{"formula": "ordered Ba0.5Sr0.5Si2", "sg": "I-4m2", "xc": "PBE+D3(BJ)", "remark": "doubtful: it includes the strain energy of another functional's geometry", "E_f [eV/atom]": -0.39}
{"formula": "VNbTa2N4", "sg": "P3m1", "xc": "PBE", "remark": "doubtful: it includes the strain energy of another functional's geometry", "E_f [eV/atom]": -1.01}